| formula | space group | case | functional | remark | result |
|---|---|---|---|---|---|
| bare Co(0001) | - | ordered monolayer of the carboxylic acid C12H24O3 (R-COOH → RCOO* + ½ H2, R = 11-hydroxyundecyl), 5.44 molecules per nm², 2 per cell | r²SCAN+rVV10 on rev-vdW-DF2 geometries | not checked against measurements; uncertain by about 0.2 μB | change in the ferromagnetic slab's spin moment on coating 0.2 μB per molecule |
| hydroxylated (0001) surface of α-Al₂O₃ with a bridging OH density of 15.3 nm⁻² | - | reaction O-H* + (O)2AlEt* → (O)3Al* + C2H6 (later ligand exchange; following O-H* + AlEt3 → O-AlEt2* + C2H6 and then O-H* + O-AlEt2* → (O)2AlEt* + C2H6; the grafted Al is bonded to two O and one OH of the surface), 1.37 nm² surface cell | transition-state theory on HSE06-D3(BJ)//r²SCAN+rVV10 | r2SCAN+rVV10 missed its lab check on barriers | log10 of the rate constant of crossing the barrier in s⁻¹ (100 °C) -0.6; log10 of the rate constant of crossing the barrier in s⁻¹ (200 °C) 2.3; log10 of the rate constant of crossing the barrier in s⁻¹ (300 °C) 4.1; log10 of the rate constant of crossing the barrier in s⁻¹ (400 °C) 5.4 |
| monoclinic As₂Te₃ | - | Gd incorporated on the As sublattice (Gd_As), Wyckoff position 4i, 3-fold coordinated by Te at 2.67 Å on average, Δμ_i = 0 for all elements (elemental references) | r²SCAN+rVV10 with HSE06 band edges | a lower state may be missing; the guest's 4f shell is frozen; not checked against measurements | formation energy with Fermi level in mid gap -3.63 eV; most stable charge with Fermi level in mid gap 0.00 e |
| amorphous In-Ga-Zn oxide (In:Ga:Zn = 1:1:4) | - | O atom (bonded to 1 In and 3 Zn; 3.47 Å from the defect) at an O vacancy (charge 0; the missing O was bonded to 3 Zn; nearest metals Zn at 1.6 Å, Zn at 1.7 Å, Zn at 2.1 Å, Zn at 3.0 Å and Zn at 3.0 Å) | HSE06 on r²SCAN geometries | such values missed their lab check; a learned potential made the glass | quadrupole coupling C_Q of ¹⁷O 2.35 MHz |
| amorphous In-Ga oxide (In:Ga = 2:1) | - | O atom (bonded to 1 In and 2 Ga; 2.50 Å from the defect) at an O vacancy with one H 4.1 Å away (charge -1; as H on metal; the missing O was bonded to 1 In and 2 Ga; the metals nearest to the vacant site are In at 1.6 Å, In at 1.6 Å, In at 2.9 Å, In at 3.2 Å and Ga at 3.5 Å) | r2SCAN | not checked against measurements; a learned potential made the glass; metals trap two of the electrons, and in HSE06 such forms are almost never as stable as charge +1; without the cell's charged background, about 0.2 eV higher per unit of positive charge; with the core hole its sign may differ | initial-state O 1s binding-energy shift (relative to its element's mean in the defect-free film) 0.10 eV; initial-state O 1s binding-energy shift (relative to the same atom without the defect) -0.45 eV |
| diamond (C) | - | B–Be defect pair (B_C–Be_C), charge 0, spin 1/2, about Cs symmetry, nucleus: C with 3 C at 1.49 to 1.54 Å and 1 Be at 1.60 Å, 2.76 Å from the atom with the most spin, mean of 2 alike | r²SCAN on HSE06 geometries | probably depends on the cell's size | net spin on the atom (in its Voronoi cell) 0.046 electrons |
| alpha-quartz SiO₂ | P3₂21, no. 154 | N–Li defect pair (N_O–Liᵢ), total magnetization (μB): 1 for q = -1, 0 for q = -2, metastable minimum for q = -1 | HSE06 | one charge is never the lowest (negative U); the pair isn't bound at some charges; from an extrapolated curve; such values missed their lab check | relaxation energy (charge -2, from the geometry of charge -1) 2.98 eV |
| gaseous aluminium trichloride (AlCl3) | - | Cl atom (bonded to Al; one of 3 alike), isolated gas-phase molecule | CCSD(T) with a fixed core hole on r²SCAN+rVV10 geometries | its lab check passed, but lacked some of these elements | core-level Cl 2p3/2 binding-energy shift (relative to Cl bonded to H in gaseous HCl) -0.90 eV |
| non-crystalline In-Ga oxide of metal composition In:Ga = 1:1 | - | O atom (of those within 4 Å) whose 1s level changes most at an O vacancy (charge +2) | r²SCAN with a full core hole | such values missed their lab check; a learned potential made the glass; some sites aren't minima in HSE06; some sites include a lasting rearrangement of the glass | onset of the O K-edge absorption (where the cross-section reaches 0.25 Mb, with 1 eV broadening, calibrated to ZnO's measured peak, mean over the 3 sites where it's bonded to 3 In) 531.17 eV; onset of the O K-edge absorption (where the cross-section reaches 0.25 Mb, with 1 eV broadening, calibrated to ZnO's measured peak, mean over the 9 sites where it's bonded to 3 In and 1 Ga) 531.82 eV; onset of the O K-edge absorption (where the cross-section reaches 0.25 Mb, with 1 eV broadening, calibrated to ZnO's measured peak, mean over the 3 sites where it's bonded to 4 In) 531.60 eV; onset of the O K-edge absorption (where the cross-section reaches 0.25 Mb, with 1 eV broadening, calibrated to ZnO's measured peak, mean over the 9 sites where it's bonded to 1 In and 2 Ga) 532.30 eV; centroid of the O K-edge absorption (over 528 to 548 eV, with 1 eV broadening, calibrated to ZnO's measured peak, mean over 38 sites) 538.47 eV; centroid of the O K-edge absorption (over 528 to 548 eV, with 1 eV broadening, calibrated to ZnO's measured peak, lowest of 38 sites) 537.88 eV |
| V_O with 2 added Cl near the a-SiO₂/a-InGaZnO₄ interface | - | 1.3 Å into the a-InGaZnO₄ from interface 1 | HSE06 | one site in one model; its depth differs with its charge; not checked against measurements | binding energy (positive if bound) relative to 2 free Cl atoms (charge +1 before and after) 3.18 eV; binding energy (positive if bound) relative to 2 free Cl atoms (charge 0 before and after) 4.22 eV |
| the second transition state in the aqueous cleavage of the Si-N bond of Si(OPO(OH)2)(OH)2-NHSiH3 (a cluster model of nitride in phosphoric acid) by HF with H3PO4 | - | 3 further explicit waters, etchant at 1 mol/L, its parts already together, associative path; at this point: Si-F forms and H transfer | ωB97M-V/SMD//B3LYP-D4 | - | Si-N Wiberg bond order (bond to the leaving group) 0.47; intrinsic atomic orbital charge on the central Si 1.84 e; intrinsic atomic orbital charge on the leaving N -0.93 e; Si-F Wiberg bond order (forming bond) 0.10 |
| an O vacancy near the interface of orthorhombic HfO2(100) on amorphous SiO2 | - | 0.7 Å into the orthorhombic HfO2 from interface 1 | TASK | one site in one model; a lower state of another sort isn't counted; the same calculation in HSE06 missed its lab check | transition level above valence band of orthorhombic HfO2 (+2/+1) 3.93 eV |